Ca₉CdSiAs₁₀ (P-6)
functional: r2SCAN+rVV10
total magnetic moment per atom: 0.1 Bohr magnetons per atom

W₉Re₂N₁₈ (P-62m)
functional: DFT (r2SCAN)
remark: the magnetic order is undecided
total magnetic moment per atom: 0.1 Bohr magnetons per atom